Within scalar-relativistic r2SCAN, an isolated pair of neutral Na and Cr atoms (lowest electronic state found, classical scattering by the repulsive part of the potential, Cr striking Na at rest, by laboratory energy) (remark: not checked against measurements) is found to have a stopping cross section due to elastic nuclear collisions at 326 eV of 396 eV Å², a stopping cross section due to elastic nuclear collisions at 979 eV of 628 eV Å², a stopping cross section due to elastic nuclear collisions at 3262 eV of 961 eV Å² and a stopping cross section due to elastic nuclear collisions at 9785 eV of 1300 eV Å².

an isolated pair of neutral H and Co atoms (lowest electronic state found, classical scattering by the repulsive part of the potential, H striking Co at rest, by laboratory energy) was studied in scalar-relativistic r2SCAN (remark: not checked against measurements), where its stopping cross section due to elastic nuclear collisions at 102 eV equals 2.45 eV Å², its stopping cross section due to elastic nuclear collisions at 305 eV equals 3.48 eV Å², its stopping cross section due to elastic nuclear collisions at 1017 eV equals 4.11 eV Å² and its stopping cross section due to elastic nuclear collisions at 3051 eV equals 3.61 eV Å².